First-principles data

formula	case	theory	remark	result
vitreous Si4O5N2	one CO2 molecule, at one cell's bottleneck, in a ring of 6 Si, 3 N and 3 O atoms, centred 1.77 Å from the nearest atom of the undisturbed glass, closest contact C to O 2.40 Å, at the transition state	r²SCAN+rVV10	a learned potential made the glass; for the intact gas, which may also react with the glass	net charge of the molecule from Bader analysis -0.08 e; internuclear distance of the longest bond in the molecule 1.170 Å; maximum displacement d_max of any glass atom 0.64 Å; glass strain energy 0.61 eV
bare TiN(100)	reaction TiCl4 → TiCl3* + Cl*, 1.16 nm² cell	r²SCAN+rVV10	a structure isn't fully relaxed	dTS(Ti–Cl) of the bond cleaved in the reaction 3.87 Å; lower bound on the imaginary frequency of the transition state 74 cm⁻¹; zero-point correction to the TS energy referenced to the separated reactants 0.02 eV